Calculated properties

- tetragonal Al-Pb compound Al4Pb (space group I4/m, no. 87): PBEsol+D3(BJ) volume 19 Å³ per atom